Simulation summary

[HSE06 at r2SCAN's lattice] bixbyite In2O3 (space group Ia-3), Mg on In's site next to Si on In's site, charge 0, C1 symmetry, local vibrational mode: the highest of 6 found about its light atoms, mainly a stretch of O-Si (remark: its lab check passed, but had no case like this; the structure may be metastable in r2SCAN; further local modes may be missing): vibrational frequency in the harmonic approximation = 813 1/cm